Formula & Space group & System & Method & Remark & Result \\
\hline
Si (silicon) & - & nearest-neighbor As$_\text{Si}$–Zn$_\text{Si}$ pair, charge +1, spin 1, about C3v symmetry, nucleus: Si with 4 Si at 2.36 to 2.37 Å, 5.94 Å from the atom with the most spin, mean of 6 alike & DD-PBE0 on HSE06 geometries & the ground state is unsure; probably depends on the cell's size & net spin on the atom (in its Voronoi cell) 0.030 electrons \\
4H-silicon carbide & - & nearest-neighbor F$_\text{C}$–V$_\text{Si}$ pair, 4H polytype, charge 0, spin 1/2, on the hexagonal site of C and the quasi-cubic site of Si, about C1 symmetry, nucleus: Si with 4 C at 1.83 to 1.90 Å, 1.83 Å from the atom with the most spin, the highest in isotropic coupling's size of 3 such & HSE06 & - & net spin on the atom (in its Voronoi cell) 0.007 electrons; net s spin on the atom (in its PAW sphere) -0.004 electrons; net p spin on the atom (in its PAW sphere) -0.007 electrons; net d spin on the atom (in its PAW sphere) 0.011 electrons \\
m-hafnium oxide & - & nearest-neighbor Sn$_\text{Hf}$–V$_\text{O}$ pair, charge +1, spin 1/2, on the O site with 3 Hf at a mean 2.08 Å, about C1 symmetry, nucleus: Hf with 6 O at 2.01 to 2.21 Å, 3.38 Å from the atom with the most spin & DD-PBE0 on HSE06 geometries & this charge is never the stable one & net spin on the atom (in its Voronoi cell) 0.031 electrons \\
beta-Si3N4 & P63/m & Au on Si's site, charge -2, spin 1/2, about C1 symmetry, nucleus: Si with 4 N at 1.66 to 1.75 Å, 3.17 Å from the atom with the most spin & PBEsol on HSE06 geometries & - & net spin on the atom (in its Voronoi cell) 0.005 electrons \\
AlN (aluminum nitride) & - & Si$_\text{N}$ center, charge 0, spin 1/2, about C1 symmetry, nucleus: Al with 4 N at 1.87 to 1.90 Å, 4.84 Å from the atom with the most spin, mean of 2 alike & PBEsol on HSE06 geometries & - & net spin on the atom (in its Voronoi cell) 0.007 electrons \\
HfZrO4 & Pc & Cu on Hf's site, polar orthorhombic phase, Hf and Zr in alternate (001) planes, charge -2, spin 1/2, about C1 symmetry, nucleus: Zr with 7 O at 2.02 to 2.37 Å, 3.62 Å from the atom with the most spin & HSE06 & - & net spin on the atom (in its Voronoi cell) 0.002 electrons; net d spin on the atom (in its PAW sphere) 0.001 electrons \\
hafnon (hafnium silicate) & - & nearest-neighbor V$_\text{O}$–V$_\text{O}$ pair, charge -3, spin 1/2, about C1 symmetry, nucleus: Si with 4 O at 1.59 to 1.64 Å, 3.21 Å from the atom with the most spin & HSE06 & - & net spin on the atom (in its Voronoi cell) 0.006 electrons; net s spin on the atom (in its PAW sphere) 0.002 electrons; net p spin on the atom (in its PAW sphere) 0.003 electrons; net d spin on the atom (in its PAW sphere) 0.001 electrons \\
α-quartz silica & - & nearest-neighbor Mg$_\text{Si}$–P$_\text{Si}$ pair, charge 0, spin 1/2, about C1 symmetry, nucleus: P with 4 O at 1.48 to 1.55 Å, part of the defect, 4.16 Å from the atom with the most spin & HSE06 & HSE06, which gave the structure, may spread the hole too far & net spin on the atom (in its Voronoi cell) 0.000 electrons \\
ZnO (zinc oxide) & - & nearest-neighbor Sn$_\text{Zn}$–V$_\text{Zn}$ pair, charge +1, spin 1/2, about C1 symmetry, nucleus: Sn with 5 O at 1.92 to 2.28 Å, part of the defect, 4.41 Å from the atom with the most spin & HSE06 & - & net spin on the atom (in its Voronoi cell) 0.000 electrons \\
α-alumina & - & nearest-neighbor F$_\text{O}$–V$_\text{Al}$ pair, charge 0, spin 1, about C1 symmetry, nucleus: F with 3 Al at 1.85 to 2.06 Å, part of the defect, 3.1 Å from the atom with the most spin & r²SCAN on HSE06 geometries & - & net spin on the atom (in its Voronoi cell) 0.002 electrons \\
m-zirconia & - & nearest-neighbor F$_\text{O}$–H$_\text{i}$ pair, charge +1, spin 1/2, on the O site with 3 Zr at a mean 2.09 Å, about C1 symmetry, nucleus: F with 3 Zr at 2.21 to 2.29 Å, 1 H at 2.31 Å and 1 O at 2.49 Å, part of the defect, 2.23 Å from the atom with the most spin & HSE06 & this charge is never the stable one & net spin on the atom (in its Voronoi cell) 0.010 electrons \\
cubic yttrium oxide & Ia$\bar{3}$, cubic & O$_\text{i}$ center, charge +1, spin 1/2, about C1 symmetry, nucleus: Y with 7 O at 2.18 to 2.33 Å, 2.31 Å from the atom with the most spin & r²SCAN on HSE06 geometries & - & net spin on the atom (in its Voronoi cell) -0.006 electrons \\
sinoite (disilicon dinitride oxide) & - & nearest-neighbor B$_\text{Si}$–H$_\text{i}$ pair, charge +1, spin 1/2, about C1 symmetry, nucleus: Si with 1 O at 1.61 Å and 3 N at 1.70 to 1.82 Å, 1.82 Å from the atom with the most spin & DD-PBE0 on HSE06 geometries & - & net spin on the atom (in its Voronoi cell) -0.003 electrons \\
cassiterite (tin dioxide) & - & V$_\text{O}$ center, charge +1, spin 1/2, about C2v symmetry, nucleus: Sn with 6 O at 2.05 to 2.08 Å, 3.78 Å from the atom with the most spin, mean of 2 alike & r²SCAN on HSE06 geometries & - & net spin on the atom (in its Voronoi cell) 0.002 electrons \\
InGaZnO$_4$ (IGZO) & P2/m, monoclinic & nearest-neighbor N$_\text{O}$–Si$_\text{Ga}$ pair, Ga and Zn ordered in rows, charge +1, spin 1/2, on the O site with 2 Ga and 2 Zn at a mean 2.03 Å, about C1 symmetry, nucleus: In with 6 O at 2.13 to 2.28 Å, 3.26 Å from the atom with the most spin & DD-PBE0 on HSE06 geometries & - & net spin on the atom (in its Voronoi cell) -0.001 electrons \\
hexagonal lanthanum oxide & - & Al$_\text{La}$ center, charge -1, spin 1/2, about Cs symmetry, nucleus: La with 7 O at 2.37 to 2.83 Å, 3.9 Å from the atom with the most spin & DD-PBE0 on HSE06 geometries & the cell is far too small for this state & net spin on the atom (in its Voronoi cell) 0.054 electrons \\
zinc-blende SiGe & - & V$_\text{Si}$ center, an ordered alloy, charge -3, spin 1/2, about C2v symmetry, nucleus: Si with 4 Ge at 2.40 to 2.42 Å, 6.32 Å from the atom with the most spin, mean of 2 alike & PBEsol on HSE06 geometries & - & net spin on the atom (in its Voronoi cell) 0.013 electrons \\